Calculated properties

Task: estimate the r2SCAN meta-GGA result for interstitial gallium in indium gallium zinc oxide (P2/m, monoclinic) (with its cations ordered, net spin 0 μB at charge +3 and 1 μB at charge +2, in a metastable form at charge +3) (remark: the same atoms are lower as another defect; one charge is never the lowest (negative U); from an extrapolated curve; such values missed their lab check).
Answer: relaxation energy in charge state +2, from the equilibrium geometry of charge state +3 0.71 eV and Huang–Rhys S of the final charge state +2 after a vertical transition at the geometry of charge state +3 21

Q: What does harmonic transition-state theory on optB88-vdW//rev-vdW-DF2 give for CH3CH2CH* -> CH3CH2C* + H* on IrSi(011) with Si termination, in the b < a < c setting (remark: the same calculation in rev-vdW-DF2 missed its lab check on barriers)?
A: The log10 kf(200 °C) in s⁻¹ is 1.7, the log10 kf(300 °C) in s⁻¹ is 3.8, the log10 kf(400 °C) in s⁻¹ is 5.2 and the log10 of the reverse reaction rate per site in s⁻¹ at unit coverages and 300 °C is 6.9.

Task: estimate the HSE06-D3(BJ)//r²SCAN+rVV10 with a CCSD(T) cluster correction result for the reaction N-H* + SiMe3(NHSiMe3) → N-SiMe2(NHSiMe3)* + CH4 (first ligand exchange) on (0001) surface of β-Si3N4 covered with NH2 (6.0 nm⁻²) and NH (6.0 nm⁻²) (1.50 nm² cell) (remark: r2SCAN+rVV10 missed its lab check on barriers).
Answer: energy barrier relative to the adsorbed reactants 2.41 eV, barrier height measured from the separated reactants 1.72 eV, transition-state energy relative to the adsorbed products 3.38 eV and overall barrier height including desorption, max(Ej − Ei) over all states i and later states j 2.41 eV

Q: What does RPBE + a wind-force scattering model give for the exchange of a host Al atom with a neighboring Al vacancy in Al3Hf (I4/mmm, tetragonal) (2.77 Å jump with fractional vector -0.5, -0.5, 0, from the 4d Al site to an equivalent one, D022 structure) (remark: the same calculation in r2SCAN missed its lab check; the scattering model may not suit this case; its sign is often wrong in transition metals)?
A: The electromigration wind-force coefficient K, Z*_wind × ρ, with j parallel to the jump vector (negative = force in the direction of electron flow) is -87 micro-ohm cm.

Q: What does TASK give for oxygen vacancy near the a-HfO2/a-In3GaZn2O8 interface (1.1 Å into the amorphous HfO2 from interface 1, at a site bonded to 2 Hf + 1 Zn) (remark: one site in one model; one charge is only metastable; a lower structure may be missing; the same calculation in HSE06 missed its lab check)?
A: The trap energy ET − EV for the +2/0 transition, with respect to the a-In3GaZn2O8 valence band is 2.13 eV.

Task: estimate the scalar-relativistic r²SCAN result for an isolated neutral K–Ir atom pair (lowest electronic state found, positive if the Ir end is positive).
Answer: electric dipole moment at an internuclear distance of 0.3 Å 4.39 D, electric dipole moment at an internuclear distance of 0.35 Å 3.81 D, electric dipole moment at an internuclear distance of 0.4 Å 3.32 D, electric dipole moment at an internuclear distance of 0.45 Å 2.28 D, electric dipole moment at an internuclear distance of 0.5 Å 0.90 D and electric dipole moment at an internuclear distance of 0.6 Å 0.04 D

Q: What does PBEsol on HSE06 geometries give for a silicon-site vacancy adjacent to fluorine at the oxygen position in alpha-quartz silicon(IV) oxide (charge -2, spin 1/2, about C1 symmetry, nucleus: Si with 4 O at 1.61 to 1.62 Å, 4.23 Å from the atom with the most spin) (remark: HSE06, which gave the structure, may spread the hole too far)?
A: The net unpaired spin inside the atomic Voronoi polyhedron is 0.002 electrons.

Q: What does r²SCAN+rVV10 give for HCl adsorbed on bare Ru(0001) (coverage 0.99 per nm², intact) (remark: at best metastable, as a reacted form is lower in r2SCAN+rVV10)?
A: The net Bader charge of the adsorbate is 0.03 e and the change in work function on adsorption (ΔΦ) is -0.48 eV.